Simulation summary

Task: estimate the LAK on r²SCAN geometries result for an In atom (neighbours O at 2.08, 2.08, 2.09, 2.20 and 2.21 Å; nearest metal Zn at 3.02 Å; 4.16 Å from the defect) at an O vacancy (charge +1; the missing O was bonded to 2 Ga and 1 Zn; nearest metals Ga at 1.8 Å, Ga at 1.9 Å, Zn at 2.1 Å, Ga at 3.2 Å and In at 3.5 Å) in a-InGaZnO (In:Ga:Zn = 10:1:1) (remark: not checked against measurements; a learned potential made the glass; it may ionize in a larger cell; the isotropic part lacks core polarization; this form is never the stable one in HSE06).
Answer: isotropic hyperfine parameter a for In-115 137 MHz, principal hyperfine parameter Aii of ¹¹⁵In (smallest in magnitude) 132 MHz, intermediate-magnitude principal value of the ¹¹⁵In hyperfine tensor 132 MHz and largest-magnitude eigenvalue of the In-115 hyperfine matrix 146 MHz

Q: What does DFT-r2SCAN give for an In atom (neighbours O at 2.05, 2.10, 2.11, 2.18 and 2.38 Å; nearest metal In at 3.10 Å; 3.86 Å from the defect) at an O vacancy (charge +1; the missing O was bonded to 2 In and 1 Ga; nearest metals In at 1.8 Å, In at 2.1 Å, Ga at 2.3 Å, In at 3.0 Å and Ga at 3.4 Å) in a-InGaZnO (In:Ga:Zn = 3:2:1) (remark: not checked against measurements; a learned potential made the glass; it may ionize in a larger cell; this method's Ga and In couplings were 30 to 70% too small in two measured radicals; the isotropic part lacks core polarization; this form is never the stable one in HSE06)?
A: The isotropic hyperfine parameter a for In-115 is 70.3 MHz, the principal hyperfine parameter Aii of ¹¹⁵In (smallest in magnitude) is 69.4 MHz, the intermediate-magnitude principal value of the ¹¹⁵In hyperfine tensor is 69.6 MHz and the largest-magnitude eigenvalue of the In-115 hyperfine matrix is 71.8 MHz.

Q: What does HSE06 on r²SCAN geometries give for an In atom (neighbours O at 2.12, 2.13, 2.16, 2.18, 2.23 and 2.39 Å; nearest metal In at 3.08 Å; 4.46 Å from the defect) at an O vacancy (charge +1; the missing O was bonded to 3 In and 1 Zn; nearest metals In at 1.9 Å, In at 2.1 Å, In at 2.7 Å, Zn at 2.7 Å and In at 3.6 Å) in amorphous In-Ga-Zn oxide (In:Ga:Zn = 5:1:3) (remark: not checked against measurements; a learned potential made the glass; it may ionize in a larger cell; this method's Ga and In couplings were 30 to 70% too small in two measured radicals; the isotropic part lacks core polarization; this form is never the stable one in HSE06)?
A: The isotropic hyperfine parameter a for In-115 is 46.5 MHz, the principal hyperfine parameter Aii of ¹¹⁵In (smallest in magnitude) is 44.6 MHz, the intermediate-magnitude principal value of the ¹¹⁵In hyperfine tensor is 45.1 MHz and the largest-magnitude eigenvalue of the In-115 hyperfine matrix is 49.7 MHz.

Task: estimate the DFT-r2SCAN result for an In atom (neighbours O at 2.13, 2.14, 2.16, 2.24, 2.28 and 2.29 Å; nearest metal Zn at 3.02 Å; 4.77 Å from the defect) at interstitial H (charge 0; as H on metal; nearest metals Zn at 1.7 Å, Zn at 1.8 Å, Zn at 2.5 Å, Zn at 3.1 Å and In at 3.3 Å) in a-InZnO (In:Zn = 1:2) (remark: a learned potential made the glass; the structure isn't a minimum in HSE06; this method's Ga and In couplings were 30 to 70% too small in two measured radicals; the isotropic part lacks core polarization; this form is never the stable one in HSE06).
Answer: isotropic hyperfine parameter a for In-115 -54.2 MHz, principal hyperfine parameter Aii of ¹¹⁵In (smallest in magnitude) -52.9 MHz, intermediate-magnitude principal value of the ¹¹⁵In hyperfine tensor -54.5 MHz and largest-magnitude eigenvalue of the In-115 hyperfine matrix -55.2 MHz

Task: estimate the LAK on r²SCAN geometries result for an In atom (neighbours O at 2.10, 2.11, 2.15, 2.20 and 2.27 Å; nearest metal Zn at 3.03 Å; 4.53 Å from the defect) at an O vacancy (charge +1; the missing O was bonded to 2 Ga and 1 Zn; nearest metals Ga at 1.7 Å, Zn at 1.9 Å, In at 2.8 Å, Ga at 2.8 Å and In at 3.4 Å) in non-crystalline InGaZnO4 (remark: not checked against measurements; a learned potential made the glass; the isotropic part lacks core polarization; this form is never the stable one in HSE06).
Answer: isotropic hyperfine parameter a for In-115 105 MHz, principal hyperfine parameter Aii of ¹¹⁵In (smallest in magnitude) 101 MHz, intermediate-magnitude principal value of the ¹¹⁵In hyperfine tensor 102 MHz and largest-magnitude eigenvalue of the In-115 hyperfine matrix 111 MHz

Task: estimate the DFT-r2SCAN result for an In atom (neighbours O at 2.11, 2.13, 2.17, 2.22 and 2.24 Å; nearest metal Ga at 3.10 Å; 4.09 Å from the defect) at an O vacancy (charge +1; the missing O was bonded to 2 In and 2 Ga; nearest metals In at 1.8 Å, Ga at 2.0 Å, In at 2.3 Å, Ga at 2.8 Å and Ga at 3.4 Å) in a-InGaO (In:Ga = 2:1) (remark: not checked against measurements; a learned potential made the glass; it may ionize in a larger cell; this method's Ga and In couplings were 30 to 70% too small in two measured radicals; the isotropic part lacks core polarization; this form is never the stable one in HSE06).
Answer: isotropic hyperfine parameter a for In-115 209 MHz, principal hyperfine parameter Aii of ¹¹⁵In (smallest in magnitude) 207 MHz, intermediate-magnitude principal value of the ¹¹⁵In hyperfine tensor 207 MHz and largest-magnitude eigenvalue of the In-115 hyperfine matrix 213 MHz

Q: What does LAK on r²SCAN geometries give for an In atom (neighbours O at 2.13, 2.17, 2.17, 2.21, 2.21 and 2.24 Å; nearest metal Zn at 3.13 Å; 4.57 Å from the defect) at interstitial H (charge 0; as H on metal; nearest metals Zn at 1.7 Å, In at 2.3 Å, Zn at 2.4 Å, Zn at 2.6 Å and In at 3.2 Å) in amorphous In-Zn oxide (In:Zn = 2:1) (remark: a learned potential made the glass; the structure isn't a minimum in HSE06; the isotropic part lacks core polarization; this form is never the stable one in HSE06)?
A: The isotropic hyperfine parameter a for In-115 is -29.0 MHz, the principal hyperfine parameter Aii of ¹¹⁵In (smallest in magnitude) is -21.2 MHz, the intermediate-magnitude principal value of the ¹¹⁵In hyperfine tensor is -32.4 MHz and the largest-magnitude eigenvalue of the In-115 hyperfine matrix is -33.3 MHz.

Task: estimate the LAK on r²SCAN geometries result for an In atom (neighbours O at 2.05, 2.08, 2.11, 2.19 and 2.27 Å; nearest metal Ga at 2.92 Å; 3.87 Å from the defect) at an O vacancy (charge +1; the missing O was bonded to 3 Ga; nearest metals Ga at 1.8 Å, Ga at 2.0 Å, Ga at 2.2 Å, Ga at 3.1 Å and Zn at 3.1 Å) in a-InGaZnO (In:Ga:Zn = 1:4:1) (remark: not checked against measurements; a learned potential made the glass; it may ionize in a larger cell; the isotropic part lacks core polarization; this form is never the stable one in HSE06).
Answer: isotropic hyperfine parameter a for In-115 171 MHz, principal hyperfine parameter Aii of ¹¹⁵In (smallest in magnitude) 168 MHz, intermediate-magnitude principal value of the ¹¹⁵In hyperfine tensor 168 MHz and largest-magnitude eigenvalue of the In-115 hyperfine matrix 175 MHz

Q: What does DFT-r2SCAN give for an In atom (neighbours O at 2.11, 2.21, 2.22, 2.51 and 2.60 Å; nearest metal Zn at 3.08 Å; 1.88 Å from the defect) with the most spin in its sphere at an O vacancy (charge +1; the missing O was bonded to 4 In; nearest metals In at 1.9 Å, In at 2.2 Å, In at 2.7 Å, In at 2.7 Å and Zn at 3.1 Å) in a-InZnO (In:Zn = 1:1) (remark: not checked against measurements; a learned potential made the glass; it may ionize in a larger cell; this method's Ga and In couplings were 30 to 70% too small in two measured radicals; the isotropic part lacks core polarization; this form is never the stable one in HSE06)?
A: The isotropic hyperfine parameter a for In-115 is 3485 MHz, the principal hyperfine parameter Aii of ¹¹⁵In (smallest in magnitude) is 3432 MHz, the intermediate-magnitude principal value of the ¹¹⁵In hyperfine tensor is 3434 MHz and the largest-magnitude eigenvalue of the In-115 hyperfine matrix is 3588 MHz.

Task: estimate the DFT-r2SCAN result for an In atom (neighbours O at 2.06, 2.11, 2.21, 2.22, 2.26 and 2.42 Å; nearest metal Ga at 3.09 Å; 4.48 Å from the defect) at an O vacancy (charge +1; the missing O was bonded to 1 In and 2 Ga; nearest metals Ga at 1.7 Å, In at 1.8 Å, Ga at 2.8 Å, Zn at 3.3 Å and Ga at 3.4 Å) in a-InGaZnO (In:Ga:Zn = 1:2:1) (remark: not checked against measurements; a learned potential made the glass; this method's Ga and In couplings were 30 to 70% too small in two measured radicals; the isotropic part lacks core polarization; this form is never the stable one in HSE06).
Answer: isotropic hyperfine parameter a for In-115 37.2 MHz, principal hyperfine parameter Aii of ¹¹⁵In (smallest in magnitude) 36.5 MHz, intermediate-magnitude principal value of the ¹¹⁵In hyperfine tensor 36.9 MHz and largest-magnitude eigenvalue of the In-115 hyperfine matrix 38.1 MHz

Q: What does DFT-r2SCAN give for an In atom (neighbours O at 2.09, 2.10, 2.13, 2.14 and 2.16 Å; nearest metal Zn at 3.28 Å; 5.2 Å from the defect) at an O vacancy (charge +1; the missing O was bonded to 1 In, 1 Ga and 2 Zn; nearest metals Ga at 2.0 Å, Zn at 2.1 Å, Zn at 2.3 Å, In at 2.6 Å and Ga at 3.3 Å) in a-InGaZnO (In:Ga:Zn = 3:1:2) (remark: not checked against measurements; a learned potential made the glass; this method's Ga and In couplings were 30 to 70% too small in two measured radicals; the isotropic part lacks core polarization; this form is never the stable one in HSE06)?
A: The isotropic hyperfine parameter a for In-115 is 56.5 MHz, the principal hyperfine parameter Aii of ¹¹⁵In (smallest in magnitude) is 55.2 MHz, the intermediate-magnitude principal value of the ¹¹⁵In hyperfine tensor is 55.6 MHz and the largest-magnitude eigenvalue of the In-115 hyperfine matrix is 58.6 MHz.

Q: What does HSE06 on r²SCAN geometries give for an In atom (neighbours O at 2.08, 2.10, 2.14, 2.19 and 2.20 Å; nearest metal In at 3.13 Å; 2.27 Å from the defect) at an O vacancy (charge +1; the missing O was bonded to 2 In and 1 Zn; nearest metals In at 2.1 Å, In at 2.3 Å, Zn at 2.3 Å, In at 3.0 Å and In at 3.2 Å) in a-InGaZnO (In:Ga:Zn = 2:1:3) (remark: not checked against measurements; a learned potential made the glass; this method's Ga and In couplings were 30 to 70% too small in two measured radicals; the isotropic part lacks core polarization; this form is never the stable one in HSE06)?
A: The isotropic hyperfine parameter a for In-115 is 74.9 MHz, the principal hyperfine parameter Aii of ¹¹⁵In (smallest in magnitude) is 65.8 MHz, the intermediate-magnitude principal value of the ¹¹⁵In hyperfine tensor is 67.1 MHz and the largest-magnitude eigenvalue of the In-115 hyperfine matrix is 91.9 MHz.

Q: What does DFT-r2SCAN give for an In atom (neighbours O at 2.07, 2.10, 2.21, 2.21 and 2.21 Å; nearest metal Ga at 3.01 Å; 4.43 Å from the defect) at an O vacancy (charge +1; the missing O was bonded to 1 Ga and 3 Zn; nearest metals Zn at 1.7 Å, Zn at 1.7 Å, Zn at 2.5 Å, Ga at 2.8 Å and Zn at 3.1 Å) in a-InGaZnO (In:Ga:Zn = 1:3:6) (remark: not checked against measurements; a learned potential made the glass; this method's Ga and In couplings were 30 to 70% too small in two measured radicals; the isotropic part lacks core polarization; this form is never the stable one in HSE06)?
A: The isotropic hyperfine parameter a for In-115 is 33.1 MHz, the principal hyperfine parameter Aii of ¹¹⁵In (smallest in magnitude) is 32.4 MHz, the intermediate-magnitude principal value of the ¹¹⁵In hyperfine tensor is 33.0 MHz and the largest-magnitude eigenvalue of the In-115 hyperfine matrix is 33.8 MHz.

Task: estimate the LAK on r²SCAN geometries result for an In atom (neighbours O at 2.07, 2.09, 2.13, 2.13, 2.21 and 2.53 Å; nearest metal Ga at 3.01 Å; 3.4 Å from the defect) at an O vacancy (charge +1; the missing O was bonded to 3 Ga; nearest metals Ga at 1.9 Å, Ga at 2.0 Å, Ga at 2.5 Å, In at 3.2 Å and Ga at 3.3 Å) in a-InGaO (In:Ga = 1:2) (remark: not checked against measurements; a learned potential made the glass; it may ionize in a larger cell; the isotropic part lacks core polarization; this form is never the stable one in HSE06).
Answer: isotropic hyperfine parameter a for In-115 81.0 MHz, principal hyperfine parameter Aii of ¹¹⁵In (smallest in magnitude) 80.0 MHz, intermediate-magnitude principal value of the ¹¹⁵In hyperfine tensor 80.0 MHz and largest-magnitude eigenvalue of the In-115 hyperfine matrix 84.0 MHz

Task: estimate the LAK on r²SCAN geometries result for an In atom (neighbours O at 2.06, 2.06, 2.07 and 2.07 Å; nearest metal Ga at 3.18 Å; 4.78 Å from the defect) at an O vacancy (charge +1; the missing O was bonded to 1 In, 1 Ga and 1 Zn; nearest metals Ga at 1.9 Å, Zn at 2.3 Å, In at 2.6 Å, Zn at 3.0 Å and In at 3.5 Å) in a-InGaZnO (In:Ga:Zn = 4:2:3) (remark: not checked against measurements; a learned potential made the glass; it may ionize in a larger cell; the isotropic part lacks core polarization; this form is never the stable one in HSE06).
Answer: isotropic hyperfine parameter a for In-115 121 MHz, principal hyperfine parameter Aii of ¹¹⁵In (smallest in magnitude) 120 MHz, intermediate-magnitude principal value of the ¹¹⁵In hyperfine tensor 120 MHz and largest-magnitude eigenvalue of the In-115 hyperfine matrix 124 MHz

Q: What does HSE06 on r²SCAN geometries give for an In atom (neighbours O at 2.07, 2.11, 2.15 and 2.22 Å; nearest metal In at 3.12 Å; 2.15 Å from the defect) with the most spin in its sphere at an O vacancy (charge +1; the missing O was bonded to 2 In and 2 Zn; nearest metals In at 2.1 Å, Zn at 2.2 Å, In at 2.3 Å, Zn at 2.5 Å and Zn at 3.5 Å) in a-InGaZnO (In:Ga:Zn = 2:1:1) (remark: not checked against measurements; a learned potential made the glass; it may ionize in a larger cell; this method's Ga and In couplings were 30 to 70% too small in two measured radicals; the isotropic part lacks core polarization; this form is never the stable one in HSE06)?
A: The isotropic hyperfine parameter a for In-115 is 1819 MHz, the principal hyperfine parameter Aii of ¹¹⁵In (smallest in magnitude) is 1771 MHz, the intermediate-magnitude principal value of the ¹¹⁵In hyperfine tensor is 1773 MHz and the largest-magnitude eigenvalue of the In-115 hyperfine matrix is 1912 MHz.